Computed values

We ran MS2 on a Bi_Sn center (site 2 of 2) in NASICON-type Sn2RbP3O12 (on 1 of 4 sublattice sites) and found that its net spin magnetisation per cell is 1 μ_B and its highest spin moment of any atom is 0.171 μ_B.
We ran DFT (PBEsol) on a neutral W_Hf center in WHfO5 [Pmma] (28-site supercell) (remark: doubtful: the moment doesn't fit the electron count, so bands are partly filled on this k-mesh) and found that its net spin magnetisation per cell is 0.889 μ_B and its highest spin moment of any atom is 0.240 μ_B.
We ran revTPSS on Ga substituting for Be in BeO [P42/mnm] (1 in 16) and found that its net spin magnetisation per cell is 0.969 μ_B and its highest spin moment of any atom is 0.296 μ_B.
We ran DFT (PBEsol) on Cl substituting for S in a sheet of MoS2 (12.5% Cl) (remark: doubtful: the moment doesn't fit the electron count, so bands are partly filled on this k-mesh) and found that its net spin magnetisation per cell is 0.518 μ_B and its highest spin moment of any atom is 0.123 μ_B.
When a Nb_Mo center (site 1 of 2) in Mo3WSe8 [P-6m2] (on 1 of 9 sublattice sites) is calculated with rev-vdW-DF2 (remark: doubtful), the net spin magnetisation per cell is 0.231 μ_B and the highest spin moment of any atom is 0.051 μ_B.
We ran DFT (PBEsol) on a neutral Mo_i center in CdSiMoO6 [P312] (27-site supercell) and found that its net spin magnetisation per cell is 0.000 μ_B and its highest spin moment of any atom is 1.655 μ_B.
When a Zn_Y center (site 2 of 2) in Y2InScO6 [R3] (25% Zn doping) is calculated with WC (remark: doubtful: a missing or small moment may come from starting with too little spin, or none), the net spin magnetisation per cell is 0.000 μ_B and the highest spin moment of any atom is 0.000 μ_B.
When a Ga_Ti center in a sheet of TiZrP2Cl2 (on 1 of 6 sublattice sites) is calculated with DFT (r2SCAN), the net spin magnetisation per cell is 1 μ_B and the highest spin moment of any atom is 0.159 μ_B.
We ran DFT (PBEsol) on an As_S center (site 2 of 3) in ZnCd5S5Se [P2] (on 1 of 10 sublattice sites) (remark: doubtful) and found that its net spin magnetisation per cell is 0.333 μ_B and its highest spin moment of any atom is 0.074 μ_B.
When a W_Nb center in indium niobate (InNbO4) [P2/c] (on 1 of 4 sublattice sites) is calculated with DFT (r2SCAN), the net spin magnetisation per cell is 1 μ_B and the highest spin moment of any atom is 0.671 μ_B.
We ran DFT (PBEsol) on Ga substituting for Si (site 4 of 6) in SnSi6C7 [R3m] (5.56% Ga) (remark: doubtful) and found that its net spin magnetisation per cell is 0.242 μ_B and its highest spin moment of any atom is 0.029 μ_B.
We ran DFT (r2SCAN) on a neutral W_Zn center in cubic double perovskite barium zinc tungstate (40-site supercell) and found that its net spin magnetisation per cell is 1.998 μ_B.